1. epsilon-cobalt monosilicide, neutral vacant cobalt site (Va_{Co}), 32-atom simulation cell, Si-rich chemical potentials: PET-OMat-S (machine-learned potential) defect formation energy 0.28 eV
2. ordered GaSb₀.₇₅As₀.₂₅ (P4̄3m, no. 215): CHGNet 0.3.0 (machine-learned potential) volume per atom 28.3 Å³ per atom